Computed values

compound & system & functional & vibrational frequency of F in the fixed host (lower of two modes across the path) [cm⁻¹] & vibrational frequency of F in the fixed host (higher of two modes across the path) [cm⁻¹] \\
\hline
saddle-point configuration for an inward F hop at the (Co,Si)-terminated CoSi2(110) surface & 4.9×10¹⁴ F atoms/cm² adlayer (4 per cell), weakest-bound atom, others on the surface, between most stable sites at ≤ 2.15 Å and 2.15–4.3 Å depth & rev-vdW-DF2 & 135 & 327 \\